Simulation summary

Task: estimate the DFT-PBE result for the Si–Si dimer with HO– on the left atom and –H on the right under +1.5% applied strain.
Answer: strain and crowding energy E_strain+crowding 0.03 eV per dimer and ionization energy EI 4.35 eV

Q: What does a learned potential, on a structure that the potential relaxed and DFT didn't give for AlFe2Si2 [No. 164]?
A: The volume of the MLFF-optimized structure without DFT optimization is 12.47 Å3/atom, the formation energy from a machine-learning potential on its own relaxed structure without DFT relaxation is -0.201 eV atom⁻¹ and the MLIP energy above competing phases (MLIP-relaxed structure, no DFT relaxation) is 185 meV atom⁻¹.

Task: estimate the DFT-r2SCAN result for MoSi2-type Al2Fe [No. 139].
Answer: highest magnetic moment on any atom 0.91 μB, saturation magnetic polarisation Js 0.00 T, magnitude of the spin polarization at the Fermi level 0.0 % and lowest energy among non-FM spin configurations, referenced to FM -17 meV per magnetic atom

Task: estimate the DFT-r2SCAN result for the (10-11) C40 chromium disilicide surface [No. 180] (ISPIN = 1) (remark: may be polar).
Answer: γ_surf 2.4 J/m2